First-principles data

| compound | system | functional | remark | ground-state charge q at the p-type limit (EF = VBM) of β-Ga2O3 [e] | stable defect charge with Fermi energy at the conduction band bottom of β-Ga2O3 [e] |
|---|---|---|---|---|---|
| Ga vacancy near the interface of amorphous Al2O3 on β-Ga2O3(-201) | 2.3 Å from interface 1 on the β-Ga2O3 side | hybrid DFT (HSE06) | one site in one model; shallow levels aren't counted; includes a wider rearrangement of the stack | 2 | -3 |